Crystal	Symmetry	System	Functional	Remark	Result
reaction Ru(Me-amd)2(CO)2* → Ru(CH3NC(CH3)NCH2)(Me-amd)(CO)2* + H* on Ru(10-15) precovered with 10.6 B per nm²	-	1.69 nm² cell, Me-amd: N,N'-dimethylacetamidinate	harmonic transition-state theory on optB88-vdW//rev-vdW-DF2	the same calculation in rev-vdW-DF2 missed its lab check on clean surfaces' barriers; the barrier may be far too high, as the path may not begin at the reactant's lowest pose; the surface itself rearranges; the search may have missed a lower arrangement of the layer; may be too fast, as any rise to the separated fragments isn't counted	log10 of the reaction probability per collision from the gas (300 °C) 0.0
alpha-quartz germanium dioxide	P3121	vanadium hopping between interstitial positions, path: the lowest for long-range travel along one line, charge +2	DFT-HSE06	a rival form or path lies close; the supercell may bias an open shell's anisotropy; not checked against measurements	slope of the migration barrier with tensile biaxial strain in the (001) plane -18 meV/%; slope of the migration barrier with tensile strain under uniaxial stress along [100] (minimum over orientations) -32 meV/%; slope of the migration barrier with tensile strain under uniaxial stress along [100] (maximum over orientations) 10 meV/%
the reaction TiCpCl3* + Si* → TiCpCl2* + SiCl* on Si/Ti-terminated C54-TiSi2(131) (axes a < b < c)	-	-	rev-vdW-DF2	the barrier may be too low, as DFT didn't follow the whole path	Ti-Cl distance in the transition state (breaking bond) 3.85 Å; Cl-Si distance in the transition state (forming bond) 2.70 Å; magnitude of the transition state's imaginary frequency (rigid slab) 49 cm-1; net Bader charge on the adsorbate in the transition state -0.73 e; zero-point correction to the forward barrier 0.00 eV
α-quartz SiO2(10-10) with 7.6 vicinal silanols per nm²	-	ordered monolayer of the silanetriol C12H28O3Si (O-H* + R-Si(OH)3 → O-Si(OH)2R* + H2O, R = dodecyl), grafting density 3.82 molecules/nm², 1 per simulation cell	BEEF-vdW on rev-vdW-DF2 geometries	not checked against measurements; the silanes aren't cross-linked	reaction energy per molecule (from the uncoated surface and the gas, negative if favourable) -1.09 eV
MgSe2Zn	P-4m2	cobalt incorporated on the zinc sublattice, atomically ordered alloy	DD-RSH-CAM	-	distance from the Co atom to its nearest neighbour, Se (charge 0) 2.50 Å; displacement of the Co atom from the lattice site (charge 0) 0.00 Å
amorphous In-Ga-O with In:Ga = 3:1	-	O atom (bonded to 2 In and 1 Ga; to 3 In and 1 Ga without the defect; 2.75 Å from the defect) at an O vacancy holding one H (charge +1; as H on metal; the missing O was bonded to 3 In and 1 Ga; nearest metals In at 2.1 Å, In at 2.1 Å, Ga at 2.4 Å, In at 2.6 Å and In at 3.6 Å)	LAK on r²SCAN geometries	such values missed their lab check; a learned potential made the glass	quadrupole coupling C_Q of ¹⁷O 2.65 MHz
wz-CdS (P6_3mc) with 1.39% In substitution on the Cd sublattice, 2.8×10²⁰ cm⁻³	-	ordered neutral dopants, r2SCAN+rVV10 lattice parameters of the pristine host, spin-orbit coupling neglected	DFT-r2SCAN	not checked against measurements	shift on doping of the lowest level into which the valence band edge splits -0.250 eV; spectral weight of the lowest level into which the valence band edge splits 7 %; shift on doping of the second-lowest level into which the valence band edge splits -0.002 eV; spectral weight of the second-lowest level into which the valence band edge splits 91 %
alpha-Al2O3	R-3c	Hg on Al's site, net spin 2 μB at charge +1 and 1 μB at charge 0	HISS	this method missed its lab check	transition level above valence band (+1/0) 1.99 eV; transition level below conduction band (+1/0) 7.46 eV
the gas-phase ligand exchange ScHBr2 + BH3 → ScH2Br + BH2Br	-	-	CCSD(T)//ωB97X-D3(BJ)	not checked against measurements	reaction enthalpy at 298 K 144.1 kJ/mol
the product complex of the gas-phase protolysis Nb(CH3O)5 + HI → Nb(CH3O)4I + CH3OH	-	singlet	r²SCAN-D4//ωB97X-D3(BJ)	not checked against measurements	enthalpy at 298 K relative to the separated reactants -92.8 kJ/mol
antipolar orthorhombic (Pbca) Hf0.5Zr0.5O2 with S on 6.25% of the anion sites	-	stress-free, one quasi-random Hf16Zr16O60S4 cell	HSE06 on r²SCAN+rVV10 geometries	not checked against measurements	highest filled level relative to the polar Pca21 phase's (aligned at the anions) 0.21 eV; lowest empty level relative to the polar Pca21 phase's (aligned at the anions) -0.02 eV
missing arsenic atom with 2 added fluorine atoms near the interface of Al2O3 with the cation-terminated In0.5Ga0.5As(001) substrate	-	2.0 Å inside In0.5Ga0.5As from interface 1, the cation-terminated top In0.5Ga0.5As (001) surface capped by Al2O3	TASK	one site in one model; one charge is only metastable; the same calculation in HSE06 missed its lab check	transition level above valence band of In0.5Ga0.5As (+1/0) 1.21 eV
wurtzite GaN with Zn on 8.33% of the cation sites and Ge on 8.33% of the cation sites	-	stress-free, one quasi-random Ga40Zn4Ge4N48 cell, lowest unconstrained path found for polarization reversal in 48 formula units	r²SCAN+rVV10	not checked against measurements	switching barrier 114.0 meV per formula unit
diamond cubic Si	Fd-3m	Be on Si's site, charge -1, spin 1/2, about Cs symmetry, nucleus: Si with 4 Si at 2.36 to 2.37 Å, 3.91 Å from the atom with the most spin	PBEsol on HSE06 geometries	probably depends on the cell's size	net spin on the atom (in its Voronoi cell) 0.019 electrons
BH2 coadsorbed with acac on Mo(110) (acac preadsorbed at 2.3 nm⁻²)	-	1.75 nm² cell, acac: acetylacetonate	rev-vdW-DF2	this method missed its lab check on clean surfaces; the layer rearranges into a higher form than its reference, and a lower one may exist; the layer has a lower arrangement that the search missed	formation energy (against BH3(g) and H2(g)) -2.28 eV
tungsten disilicide (WSi2)	I4/mmm	chlorine interstitial, most favorable position, Cl surrounded by 2 W and 6 Si atoms, with respect to Cl in gaseous Cl2	RPBE on rescaled r²SCAN geometries	not checked against measurements	solution energy (without zero-point energy) 8.56 eV; solution energy (with zero-point energy from r2SCAN) 8.61 eV
amorphous In-Zn-O with In:Zn = 1:2	-	In atom (bonded to 6 O at 2.09 to 2.38 Å), quenched sample no. 4, free of defects	DFT-r2SCAN	such values missed their lab check, which had only other elements; a learned potential made the glass	quadrupole coupling C_Q of ¹¹⁵In 215 MHz; field-gradient asymmetry η 0.62
Si(001)-2x1:Br	-	neutral Te atom on Si's site, surface supercell of 2.36 nm²	r²SCAN+rVV10	includes a rearrangement of the surface	mean length of the Te atom's bonds to the host (in the third atomic layer (under a dimer row)) 2.58 Å
(001) facet of monoclinic HfO2 hydroxylated to 7.6 bridging OH sites per nm²	-	band of the O-H stretch of weakly hydrogen-bonded OH bonded to two Hf (one mode per cell) at the reacting site before the step O-H* + O-HfCl3* → (O)2HfCl2* + HCl (earlier: HfCl4 binds at O-H and loses Cl as HCl; one surface proton had also moved), simulation cell of 1.1 nm²	rev-vdW-DF2	such values missed their lab check in r2SCAN+rVV10	harmonic wavenumber 3604 cm-1
loss of one H atom from adsorbed CH3CCH to the surface, forming CH3CC* and H*, on Al-terminated NiAl(100)	-	-	harmonic transition-state theory on optB88-vdW//rev-vdW-DF2	the same calculation in rev-vdW-DF2 missed its lab check on barriers	log10 of the forward rate constant in s⁻¹ (200 °C) 0.3; log10 of the forward rate constant in s⁻¹ (300 °C) 2.6; log10 of the forward rate constant in s⁻¹ (400 °C) 4.2; log10 of the backward rate constant in s⁻¹ (300 °C, per site at unit coverages) 4.8; log10 of the reaction probability per collision from the gas (300 °C) 0.0
tantalum diboride (TaB2)	P6/mmm	magnesium diffusion via vacancies, on the Ta sublattice, in a pair with one Ta vacancy	optB86b-vdW on r²SCAN geometries	not checked against measurements; a structure wasn't relaxed in its final electronic state; activation energies built on it missed their lab check	migration barrier (within the (001) plane) 6.38 eV; upper bound on the migration barrier (in all three dimensions) 8.55 eV; top of the highest hop in which the guest moves (above the lowest guest-vacancy pair) 2.88 eV
hexagonal lanthanum oxide	P-3m1	yttrium incorporated on the lanthanum sublattice neighboring an oxygen interstitial, charge -1, spin 1/2, about Cs symmetry, nucleus: La with 7 O at 2.35 to 2.73 Å, 3.93 Å from the atom with the most spin	DFT-HSE06	this charge is never the stable one	net spin on the atom (in its Voronoi cell) 0.008 electrons; net s spin on the atom (in its PAW sphere) 0.001 electrons; net p spin on the atom (in its PAW sphere) 0.004 electrons; net d spin on the atom (in its PAW sphere) 0.002 electrons; net f spin on the atom (in its PAW sphere) 0.001 electrons
gaseous GeMe2Cl	-	name: chlorodimethylgermanium	binary-encounter-Bethe (BEB) theory on G0W0 levels//ωB97X-D3(BJ)	not checked against measurements	total electron-impact ionization cross section at 70 eV 13.7 Å²; total electron-impact ionization cross section at 100 eV 13.0 Å²; total electron-impact ionization cross section at 200 eV 9.88 Å²; total electron-impact ionization cross section at 500 eV 5.59 Å²; total electron-impact ionization cross section at 1000 eV 3.34 Å²
single SnSe2 sheet on a polar monolayer In2Te3 substrate of the α-In2Se3 structure type	-	SnSe2 (2×2) rotated 30° on the four-coordinate face of the polar monolayer (√3×√3), the latter strained to match and polarized toward the interface	r²SCAN+rVV10	not checked against measurements; rough, as the gap is nearly or fully closed	interlayer binding energy 11.97 meV/Å²; interlayer spacing between the facing atomic planes 3.590 Å; electrostatic potential step (vacuum above minus below) 0.630 V; electron transfer from the polar layer to SnSe2 8.29 ×10¹² cm⁻²
H_i defect in amorphous In-Hf-Zn oxide, cation ratio In:Hf:Zn = 3:1:2	-	18 sites able to capture electrons sampled, E_F − E_CBM = 0	DFT-HSE06	a learned potential made the glass; not checked against measurements	share of sites whose stable charge is +1 100 %
otherwise H-terminated Ge(001)-(2×1)	-	reaction SbH3(g) → SbH2* + H* (dissociative adsorption; SbH2 goes to the Sn atom and H to the Ge atom) at the two atoms of one dimer (bare Ge and bare Sn), surface supercell of 2.56 nm²	HSE06-D3(BJ)//r²SCAN+rVV10	r2SCAN+rVV10 missed its lab check on barriers; one fragment hasn't reached its own site; other bonds change too	reverse barrier 1.40 eV
clean MgO(100)	-	one impact of a neutral 35 eV Ar atom, at normal incidence, aiming point 0.1 Å from the highest-lying atom (O), impact line 0.09 Å from top O and 0.10 Å from Mg 2.1 Å deeper than the top, slab temperature 0 K, at the maximum of the force on the projectile	PBEsol on r²SCAN geometries	not checked against measurements; one trajectory, not a mean	potential energy (relative to the slab at rest and the projectile far away) 11.63 eV
hawleyite (cadmium sulfide)	-	iridium incorporated on the cadmium sublattice	DFT-r2SCAN	this charge state isn't settled	Bader charge of the Ir atom (defect charge +1) 0.57 e
transition state for conversion of MoO2BrI and HI into MoO2I2 and HBr by homogeneous vapor-phase protonolysis	-	singlet pathway	ωB97X-D3(BJ)	-	Mo-Br distance (breaking bond) 2.63 Å; Mo-Br Mayer bond order (breaking bond) 0.67; H-I distance (breaking bond) 1.78 Å; H-I Mayer bond order (breaking bond) 0.60; Mo-I distance (forming bond) 2.84 Å; Mo-I Mayer bond order (forming bond) 0.65
gaseous SeCl(OtBu)	-	name: (tert-butoxo)chloroselenium	ωB97X-D3(BJ)	-	zero-point energy 3.488 eV
the gas-phase protolysis SiHCl2CH3 + HCl → SiHCl3 + CH4	-	-	r²SCAN-D4//ωB97X-D3(BJ)	the same calculation in ωB97M-V missed its lab check on activation energies	activation enthalpy at 298 K (from separated reactants, singlet path) 163.2 kJ/mol
zircon-type hafnium silicate	-	boron incorporated on the silicon sublattice neighboring the hydrogen interstitial, charge -1, spin 1/2, about C1 symmetry, nucleus: B with 3 O at 1.44 to 1.48 Å, part of the defect and with the most spin	r²SCAN on HSE06 geometries	this charge is never the stable one	quadrupole coupling eQVzz/h of ¹¹B -0.53 MHz; net spin on the atom (in its Voronoi cell) 0.429 electrons